{"compound": "beta-SiC", "system": "B_C-B_C, 3C polytype, charge +1, spin 1/2, about Cs symmetry, nucleus: C with 4 Si at 1.85 to 1.89 Å, 3.01 Å from the atom with the most spin", "method": "r2SCAN on HSE06 geometries", "remark": "probably depends on the cell's size; in a test radical the isotropic part was over 25% off the all-electron value", "isotropic ¹³C hyperfine coupling a [MHz]": 6.89, "axial ¹³C hyperfine coupling b (A∥ = a + 2b) [MHz]": 3.54}
{"compound": "cubic C", "space_group": "Fd-3m", "system": "S_C-S_C, charge -1, spin 1/2, about Cs symmetry, nucleus: C with 4 C at 1.48 to 1.56 Å, 2.43 Å from the atom with the most spin, mean of 2 alike", "method": "HSE06 hybrid DFT", "isotropic ¹³C hyperfine coupling a [MHz]": 33.1, "axial ¹³C hyperfine coupling b (A∥ = a + 2b) [MHz]": 1.75, "net spin on the atom (in its Voronoi cell) [electrons]": 0.014, "net s spin on the atom (in its PAW sphere) [electrons]": 0.004, "net p spin on the atom (in its PAW sphere) [electrons]": 0.003}